Calculated properties

compound & symmetry & case & functional & remark & result \\
\hline
hexagonal InGaSe2 & P-6m2 & - & PBE+D3(BJ) & - & lowest optical phonon frequency at Γ (imaginary shown as negative) 11.37 1/cm \\
monoclinic SnSiGe2 & Pm & [001] axis strained by +2%, remaining dimensions unchanged & PBEsol & - & avg. NN distance rNN 2.477 Å; shortest Sn–neighbor distance in the first coordination shell 2.609 Å; maximum first-shell bond length around tin 2.669 Å \\
Zr2MoRu3Si3 & Amm2 & +1.5% biaxial strain in the (001) plane, other dimensions held & PBEsol & - & density of states within about 0.2 eV of the Fermi energy 0.616 states/eV per atom; energy difference ΔE with respect to the unstrained lattice 9.630 meV per atom; direction-averaged in-plane stress σip (positive for tension) 7.054 GPa \\
orthorhombic Pd3Zn3Al2 & Pmm2 & P = 6 GPa & PBE & - & maximum first-shell bond length around palladium 2.826 Å; volume strain εV -4.289 % \\
rhombohedral As (arsenic) & R-3m & - & PBE & - & density of states within about 0.2 eV of the Fermi energy 0.440 states/eV per atom; ⟨vF⟩ 15.73 10⁵ m/s \\
orthorhombic La2ScV & Pmm2 & - & LDA & - & heat of formation 0.50 eV/atom \\
hexagonal BN (boron nitride) & P-6m2 & relaxed from the WC structure type & LDA & - & density of states within about 0.2 eV of the Fermi energy 0.208 states/eV per atom; ⟨vF⟩ 8.820 10⁵ m/s; energy relative to the P-6m2 phase 2470 meV per atom \\
tetragonal Sn5CdO6 & P4mm & P = 4 GPa & PBE+D3(BJ) & doubtful & density of states within about 0.4 eV of the Fermi energy 0.186 states/eV per atom \\
Mn6AlGaC2 & Fm-3m & -1.6% uniaxial strain along [111] & PBE & - & net spin moment 0.78 μ_B/atom \\
GaAl2As3 & Imm2 & - & GLLB-SC & doubtful & average electron effective mass 0.34 m_e \\
hexagonal Ni7Al2Si2 & P-6m2 & - & revTPSS & doubtful: it includes the strain energy of another functional's geometry & heat of formation -0.50 eV/atom \\
ScAlO3 & R3c & - & LDA & - & directionally averaged hole effective mass (harmonic mean) 1.092 m_e \\
L12 Fe3Pd & Pm-3m & ferromagnetic configuration & PBE & - & density of states within about 0.4 eV of the Fermi energy 1.083 states/eV per atom; degree of spin polarisation around EF -64.80 %; largest atomic spin magnetic moment 2.736 Bohr magnetons \\
alpha-nickel(II) sulfide & P63/mmc & -1% biaxial strain parallel to (0001) & PBE & - & density of states within about 0.2 eV of the Fermi energy 0.607 states/eV per atom; ⟨vF⟩ 3.553 10⁵ m/s \\
trigonal InAlAsSb & P3m1 & - & HSE06 & - & computed E_gap 0.67 eV \\
orthorhombic NbW3O8 & C222 & - & r2SCAN & doubtful: it includes the strain energy of another functional's geometry & heat of formation -2.12 eV/atom \\